First-principles data

rev-vdW-DF2 gives the reaction Ru(CH3NC(CH3)NCH2)(Me-amd)* → Ru(Me-amd)* + CH3NC(CH3)NCH2* on Ru(10-11) (Me-amd: N,N'-dimethylacetamidinate) (remark: this method missed its lab check; the barrier may be too low, as DFT didn't follow the whole path) a barrier height from the adsorbed reactant to the transition state of 1.18 eV.